{"formula": "orthorhombic AlInO4Zn", "sg": "Cmcm, no. 63", "case": "electrons", "xc": "HSE06 + spin-orbit coupling", "Seebeck coefficient at 900 K and a carrier concentration of 1e+18 cm⁻³ [μV/K]": -479, "Seebeck coefficient at 900 K and a carrier concentration of 1e+19 cm⁻³ [μV/K]": -284, "Seebeck coefficient at 900 K and a carrier concentration of 1e+20 cm⁻³ [μV/K]": -114}